[HSE06] low quartz (SiO2), nearest-neighbor Zr_Si–N_O pair, lowest-energy structure taken separately for each charge (remark: depends on the cell's size; energies and stresses disagree on it; not checked against measurements): pressure coefficient of the energy separation from the VBM up to the (+2/+1) level = 69 meV/GPa, rate of change with pressure of E_C − E_T for the (+2/+1) level = 36 meV/GPa
[r2SCAN] rhombohedral LaAlO3 (space group R-3c), substitutional vanadium impurity at the Al site, lowest-energy structure taken separately for each charge (remark: rough, as the host's stress is far from linear; not checked against measurements): pressure coefficient of the energy separation from the VBM up to the (+1/0) level = 16 meV/GPa, rate of change with pressure of E_C − E_T for the (+1/0) level = -22 meV/GPa